{"compound": "Cl substituting for Ti at the metastable form of the coincidence interface of C54 TiSi2(001) with N-terminated wurtzite AlN(000-1)", "system": "one solute atom per 0.79 nm², matched at 4:9 surface cells, rotated by 0.1°, AlN strained by 2.5% and 1.9%, with a the shortest axis and c the longest", "method": "PBEsol", "remark": "not checked against measurements; an idealized interface, with no sites tried inside the AlN; the clean interface may be only metastable", "energy of the solute at its most stable segregation site minus that on a substitutional site in bulk TiSi2 [eV]": -4.10}
{"compound": "P substitution for Ti at the (113) TB of C54 TiSi2", "system": "A = 0.72 nm² per solute, unit cell set with c > b > a", "method": "PBEsol", "remark": "not checked against measurements; the solute relaxes over 1 Å off that site", "energy of the solute at its most stable segregation site minus that on a substitutional site in bulk TiSi2 [eV]": -2.39}
{"compound": "S substituting for Ti at the metastable form of the coincidence interface of C54 TiSi2(001) with N-terminated TiN(111)", "system": "substituting for Ti 2.1 Å from the interface plane, one solute atom per 1.38 nm², matched at 7:19 surface cells, rotated by 4.2°, TiN strained by -3.1% and -3.6%, with a the shortest axis and c the longest", "method": "r2SCAN", "remark": "not checked against measurements; an idealized interface, with no sites tried inside the TiN; the clean interface may be only metastable; the solute relaxes over 1 Å off that site", "E_seg vs. substitutional solute in bulk TiSi2 (E_seg < 0: segregation favored) [eV]": -2.05}
{"compound": "Sb substituting for Si at the coincidence interface of C54 TiSi2(001) with Ru(0001)", "system": "substituting on the most compressed Si site, one solute atom per 0.79 nm², matched at 1:3 surface cells, rotated by 29.9°, Ru strained by 2% and 1.4%, with a the shortest axis and c the longest", "method": "r2SCAN", "remark": "not checked against measurements; an idealized interface, with no sites tried inside the Ru", "E_seg vs. substitutional solute in bulk TiSi2 (E_seg < 0: segregation favored) [eV]": 0.37}